Q: What does RPBE on r2SCAN+rVV10 geometries give for a shorted thin-film capacitor of wurtzite-structured Al0.67Sc0.33N(0001) with Ti-terminated TiN(111) as top and bottom electrodes (8 cation planes thick, ordered alloy with zigzag chains of the rarer cation, rock-salt TiN strained to fit the film, abrupt single-domain model, with 1 N removed and 1 O added for each outermost cation at its top interface, at the top electrode) (remark: the same calculation in r2SCAN+rVV10 missed its lab check; the electrode is strained by up to 5.6%; a band edge is near the Fermi level in r2SCAN+rVV10, so carriers may spill into the film; includes any change in the interface's bonding)?
A: The ΔΦ_B for electrons (P away from electrode − P toward electrode) is 0.92 eV.

Task: estimate the r2SCAN meta-GGA result for a Ga atom (bonded to 4 O; to 5 O without the defect; 2.49 Å from the defect) at an O vacancy (charge 0; the missing O was bonded to 2 In, 1 Ga and 1 Zn; nearest metals Zn at 1.7 Å, In at 2.1 Å, In at 2.1 Å, Ga at 2.5 Å and In at 3.3 Å) in amorphous InGaZnO_x (In/Ga/Zn molar ratio 1/2/1) (remark: such values missed their lab check; a learned potential made the glass).
Answer: nuclear quadrupole coupling constant C_Q of ⁷¹Ga 12.0 MHz and electric field gradient asymmetry parameter 0.46

Q: What does DFT (PBEsol) give for one adsorbed Al atom at a B-type step (triangular microfacet) of Al(111) with an alternating Al–Cu step edge (remark: the same calculation in r2SCAN+rVV10 missed its lab check on metal adatoms; the added element's arrangement is assumed)?
A: The ΔE_ads at the bottom of the step, from the free atom (negative for exothermic adsorption) is -3.558 eV.

Task: estimate the PBEsol on HSE06 geometries result for Li on Al's site next to a vacancy of N in wurtzite AlN [P63mc] (charge +2, spin 1/2, about Cs symmetry, nucleus: Al with 4 N at 1.87 to 1.88 Å, 1.88 Å from the atom with the most spin).
Answer: quadrupole coupling constant C_Q(²⁷Al) -1.91 MHz and net unpaired spin inside the atomic Voronoi polyhedron 0.003 electrons

Task: estimate the rev-vdW-DF2 result for the band of the bend of OH bonded to Si (the higher in wavenumber of 2 such; one mode per cell) at the reacting site before the step Hf-O-H* + SiMe3(NMe2) → Hf-O-SiMe3* + HNMe2 (earlier: HfCl4 binds at O-H and loses Cl as HCl, then H2O replaces the grafted group's Cl with OH, releasing HCl (three times)) on α-cristobalite SiO2(101) with 4.9 single silanols per nm² (1.6 nm² cell) (remark: such values missed their lab check in r2SCAN+rVV10).
Answer: band position (harmonic approximation) 1074 cm⁻¹

Task: estimate the r2SCAN meta-GGA result for an O atom (bonded to 3 In; 3.72 Å from the defect) at an O vacancy holding one H (charge +1; as H on metal; the missing O was bonded to 3 In and 1 Ga; nearest metals In at 2.2 Å, In at 2.2 Å, In at 2.2 Å, Ga at 2.3 Å and Ga at 4.0 Å) in amorphous indium gallium oxide with an atomic In:Ga ratio of 2:1 (remark: such values missed their lab check; a learned potential made the glass).
Answer: ¹⁷O quadrupole coupling C_Q (eQV_zz/h) -5.43 MHz and electric field gradient asymmetry parameter 0.84

Task: estimate the HSE06 ΔSCF result for an O atom (bonded to 3 Hf at 2.04 to 2.12 Å; 1.3 Å from the defect's centre; 5.4 Å into the amorphous HfO2 from the interface) at an O vacancy (charge +2; 5.5 Å into the amorphous HfO2 from the interface) in a stack of amorphous HfO2 on amorphous In3GaZn2O8 (remark: atoms' shifts narrowly missed their lab check; one small model of the interface; includes a wider rearrangement of the stack; atoms move off their sites).
Answer: O 1s binding energy shift relative to the average inside the defect-free amorphous HfO2 0.31 eV

Q: What does r2SCAN ΔSCF on r2SCAN+rVV10 geometries give for a Cl atom (in Cl2Zr; bonded to Zr; one of 2 alike) of the adsorbed product of the step O-H* + O-ZrCl3* → (O)2ZrCl2* + HCl (earlier: ZrCl4 binds at O-H and loses Cl as HCl) on hydroxylated alpha-phase Al2O3 (0001) with 15.3 × 10¹⁴ bridging OH groups per cm² (coverage = 0.73/nm2) (remark: its lab check passed, but had no case like this; the product may have lower forms)?
A: The BE(Cl 2p3/2) relative to E_vac of the surface prior to adsorption (single-line experimental calibration) is 202.58 eV.

Task: estimate the LAK on r2SCAN geometries result for an O atom (of a hydroxyl; neighbours In at 2.10 Å (which has 6 O), In at 2.27 Å (6 O), In at 2.48 Å (7 O); H at 0.973 Å; 0.97 Å from the defect) at interstitial H (charge +1; as a hydroxyl; nearest metals In at 2.4 Å, In at 2.4 Å, In at 2.5 Å, In at 2.7 Å and In at 3.5 Å) in In2O3 in the amorphous state (remark: such values missed their lab check; a learned potential made the glass; the structure isn't a minimum in HSE06).
Answer: ¹⁷O quadrupole coupling C_Q (eQV_zz/h) -6.11 MHz and electric field gradient asymmetry parameter 0.54

Task: estimate the r2SCAN+rVV10 result for a free-standing (010) film of 6 cation layers cut from polar orthorhombic (Pca21) ZrO2 (polar axis c, 2×1 cell, bare, doped with 2 N for O and 1 O vacancy per 54 Å² cell, dopants in the outermost cation layer) (remark: not checked against measurements).
Answer: mean count of cations coordinating N 4, average bond length around nitrogen 2.145 Å, average Bader charge of N -1.66 e, shortest N–N distance 2.72 Å, minimum N–oxygen vacancy separation 3.26 Å and mean change of the bond vectors well away from the dopants 0.13 Å

Q: What does transition-state theory on rev-vdW-DF2//r2SCAN+rVV10 give for the etch step (*Si)GeCl3 + Cl(g) → *Si• + GeCl4(g) (Cl• breaking the last Ge-Si back bond, from the Ge side; once the site has reacted with 2 Cl2) on Si0.5Ge0.5(100)-(2×1), with one Cl on each dimer atom (at a site where one Ge atom starts bonded to Cl at 2.17, Cl at 2.18, Cl at 2.19, Si at 2.53 Å, 1.22 nm² cell) (remark: r2SCAN+rVV10 missed its lab check on barriers; a lower path may exist; includes the strain of a crowded layer; one random arrangement of the alloy; semilocal DFT tends to lower or remove radicals' barriers)?
A: The common logarithm of the elementary-step rate constant in s⁻¹ at 25 °C, referenced to the adsorbed state is 7.6, the common logarithm of the elementary-step rate constant in s⁻¹ at 250 °C, referenced to the adsorbed state is 9.6 and the common logarithm of the elementary-step rate constant in s⁻¹ at 600 °C, referenced to the adsorbed state is 10.7.

Task: estimate the RPBE result for Zn_3 cluster on the clean TaC(100) surface (most stable configuration found, no reaction with the surface) (remark: the same calculation in r2SCAN+rVV10 missed its lab check).
Answer: binding energy per atom relative to isolated adatoms (positive = bound) 0.21 eV, energy cost of splitting off one atom as an isolated adatom 0.29 eV, excess energy per atom relative to the bulk metal 0.43 eV and binding energy per atom relative to free atoms (positive = bound) 0.31 eV

Q: What does LAK on r2SCAN geometries give for the O atom (of those within 4 Å) whose 1s level changes most at an O vacancy holding one H (charge -1; with two electrons trapped on metals) in amorphous indium gallium oxide with an atomic In:Ga ratio of 1:2 (remark: such values missed their lab check; a learned potential made the glass; some sites may ionize in a larger cell; some sites aren't minima in HSE06; some sites include a lasting rearrangement of the glass; most sites are probably less stable than at charge +1)?
A: The unsigned ¹⁷O QCC (C_Q), avg. of 25 sites is 4.30 MHz, the ¹⁷O C_Q magnitude (min of 25 sites) is 1.90 MHz, the highest absolute value of C_Q(¹⁷O) across 25 sites is 5.85 MHz, the spread (1 s.d.) in the absolute value of the nuclear quadrupole coupling constant C_Q of ¹⁷O among 25 sites is 1.14 MHz, the mean absolute value of C_Q(O-17) over the 5 sites bonded to 3 Ga is 4.90 MHz and the ¹⁷O NMR quadrupolar coupling magnitude abs(C_Q), averaged over the 6 sites with 2 O–In and 1 O–Ga bonds each is 4.49 MHz.

Q: What does harmonic transition-state theory on optB88-vdW//rev-vdW-DF2 give for CH3CH2OH* dissociation into CH2CH2OH* + H* on the Rh(111) surface at an acac coverage of 1.9 nm⁻² (1.57 nm² cell, acac: acetylacetonate) (remark: the same calculation in rev-vdW-DF2 missed its lab check on clean surfaces' barriers)?
A: The decadic logarithm of the forward rate coefficient in s⁻¹ at 200 °C is 4.4, the decadic logarithm of the forward rate coefficient in s⁻¹ at 300 °C is 5.7, the decadic logarithm of the forward rate coefficient in s⁻¹ at 400 °C is 6.6 and the log10 of the reverse rate coefficient in s⁻¹ per surface site at 300 °C, for unit coverages of the reacting species is 6.4.

Task: estimate the r2SCAN meta-GGA result for an O vacancy in a stack of monoclinic HfO2(001) between Ti3AlC(001) electrodes (4.3 Å from the electrode's outer plane at interface 2, in the monoclinic HfO2, at a site bonded to 4 Hf, 7.5×10¹³ per cm²) (remark: one site in one model; not checked against measurements).
Answer: E_form (E_F = electrode Fermi level, μ referenced to molecular O2) 6.57 eV, gettering energy of this site's O into interior interstitial sites of the electrode (negative = favorable) 2.41 eV, E_scav(O), this site → pre-existing V_C in the electrode (negative = exothermic) 0.94 eV and energy to move O from this site to the nearer interface (negative if favorable) 1.18 eV

Task: estimate the r2SCAN meta-GGA result for a vacant O site near the interface of amorphous Al2O3 on bixbyite-phase In2O3(001) (7.2 Å on the In2O3 (bixbyite) side of interface 2, site bonded to 4 indium atoms) (remark: one site in one model; the same calculation in HSE06 missed its lab check).
Answer: disproportionation energy U_eff for 2 D^q → D^(q+1) + D^(q−1), q = +1 0.14 eV

Q: What does B3LYP-D4/C-PCM give for the TS2 structure on the Al–Sb cleavage pathway of AlCl2(H2O)-SbH2 (a molecular model of AlSb) reacting with HCl in water (3 further explicit waters, etchant at 1 mol/L, its parts already together, direct path with no adduct; at this point: Al-Cl forms and Al-Sb breaks)?
A: The Al–Sb distance to the leaving group is 2.804 Å, the magnitude of the imaginary frequency ν‡ is 53 cm⁻¹, the r(Al–Cl, forming) is 3.443 Å and the forming bond–leaving group bond angle is 65 °.

Task: estimate the r2SCAN meta-GGA result for an O vacancy in amorphous In-Mg oxide (In:Mg = 5:1) (mean over sites) (remark: a learned potential made the glass; probably too shallow; leaves out levels buried in the valence band, so may be too shallow; some of its traps are shallow in r2SCAN, and may ionise in a larger cell).
Answer: occupied Kohn-Sham defect level with respect to the conduction band edge, charge 0 -0.27 eV

Task: estimate the binary-encounter-Bethe (BEB) theory on G0W0 levels//ωB97X-D3(BJ) result for gaseous SiEt4 (name: tetraethylsilane) (remark: not checked against measurements).
Answer: electron energy at which the ionization cross section peaks 70 eV

Q: What does CCSD(T)//ωB97X-D3(BJ) give for the gas-phase dissociative ionization e⁻ + Hdmamp → CH2NMe2 + (CH3)2COH⁺ + 2 e⁻ (parent molecule: 1-dimethylamino-2-methyl-2-propanol)?
A: The 0 K thermochemical threshold energy is 9.51 eV.

Task: estimate the LAK on r2SCAN geometries result for a Ga atom (bonded to 4 O; 3.71 Å from the defect) at an O vacancy holding one H (charge -1; as H on metal; the missing O was bonded to 3 Ga; nearest metals Ga at 1.5 Å, Ga at 1.5 Å, Ga at 1.8 Å, Ga at 3.3 Å and Ga at 3.5 Å) in amorphous gallium zinc oxide with an atomic Ga:Zn ratio of 5:1 (remark: such values missed their lab check; a learned potential made the glass; metals trap two of the electrons).
Answer: nuclear quadrupole coupling constant C_Q of ⁷¹Ga 16.8 MHz

Q: What does r2SCAN+rVV10 give for the reaction AlMe2* → AlMe* + Me* (further dissociation; following AlMe3 → AlMe2* + Me*; the grafted Al is bonded to two Si of the surface) on Si(100)-p(2×2) buckled-dimer surface, adsorbate-free (cell area 1.18 nm²)?
A: The d(C–Si) of the new bond in the product is 1.89 Å.

Task: estimate the RPBE//rev-vdW-DF2 result for Ni(CO)4* dissociation to Ni(CO)3* + CO* on Ni2Al3(10-11)-Al.
Answer: forward barrier E_a,fwd, referenced to the adsorbed reactant 0.23 eV and transition-state energy relative to the gas-phase reactant -0.14 eV

Q: What does r2SCAN+rVV10//rev-vdW-DF2 give for HCO adsorbed on Ru(0001) precovered with 2.5 acac per nm² (1.59 nm² cell, acac: acetylacetonate) (remark: the same calculation in rev-vdW-DF2 missed its lab check on clean surfaces; an adsorbed state may be short-lived; the clean surface's cell may differ in width)?
A: The ΔΔE_ads vs. clean surface (positive = weaker binding) is 0.09 eV.

Task: estimate the r2SCAN on HSE06 geometries result for Zr substituting for Ga (Zr_Ga) in zinc-blende GaP [F-43m] (charge -1, spin 1, about Td symmetry, nucleus: P with 4 Ga at 2.35 to 2.37 Å, 4.53 Å from the atom with the most spin, mean of 12 alike) (remark: the isotropic part lacks core polarization).
Answer: isotropic hfcc a(³¹P) -1.49 MHz and ³¹P dipolar HFC A_dip (A∥ = A_iso + 2A_dip) 0.57 MHz

Task: estimate the RPBE//PBE0-D3(BJ) result for the gas-phase reaction CH2CCHNH2 → CHCCHNH + H2 (remark: not checked against measurements).
Answer: molar enthalpy of reaction at 298 K 115.8 kJ/mol

Q: What does HSE06 hybrid DFT give for a H interstitial defect (H_i) in ordered Hf0.5Zr0.5O2 [Cmmm] (remark: this charge state isn't settled)?
A: The shortest H–Hf bond length, q = -4 is 2.05 Å and the shortest H–Hf bond length, q = -5 is 2.11 Å.

Q: What does optB88-vdW//rev-vdW-DF2 give for the reaction Ta((CH3)3CN)(N(CH3)2)(NH2)* → Ta((CH3)3CN)(HN(CH3)2)(NH)* on N-terminated ε-TaN(10-11) (remark: this method puts whole depositions too far uphill)?
A: The reaction energy E_rxn, non-interacting separate adsorbates is 0.13 eV.

Q: What does DFT-LDA give for wurtzite ZnO with Ca on 25% of the cation sites ((0001) film at +3% biaxial strain, one quasi-random Zn36Ca12O48 cell) (remark: not checked against measurements)?
A: The c-axis longitudinal speed of sound under open-circuit conditions is 5.78 km s⁻¹.

Q: What does transition-state theory on HSE06//r2SCAN+rVV10 with r2SCAN+rVV10's prefactor give for a lone Mn adatom on biaxially stretched single-layer WS2 (1.5% tensile strain) (remark: the same calculation in r2SCAN+rVV10 missed its lab check on barriers; functionals disagree on its spin)?
A: The single-path hopping rate in the most favourable direction at 25 °C is 1.2e+11 s⁻¹.

Task: estimate the RPBE on rescaled PBEsol geometries result for a (5 9 7)-oriented surface of NiSi2 (bulk-terminated fluorite, (111)-vicinal surface with full Si-Ni-Si triple-layer terraces, most stable edge termination (PBEsol, μ midway between its limits), lowest-CN atom Si with CN = 5, stoichiometric step) (remark: not checked against measurements).
Answer: vacuum work function 4.6 eV

Q: What does r2SCAN+rVV10//rev-vdW-DF2 give for the reaction Ir(C2H4)2(acac)* → Ir(C2H4)2* + acac* on Ir(211) precovered with 4.4 Al per nm² (1.82 nm² cell, acac: acetylacetonate) (remark: the same calculation in rev-vdW-DF2 missed its lab check on clean surfaces' barriers; the barrier may be far too high, as the path may not begin at the reactant's lowest pose; no saddle was found on the path; the clean surface's value is doubtful)?
A: The E_max(covered) − E_max(clean) along the proposed path, each referenced to the gas is 0.06 eV.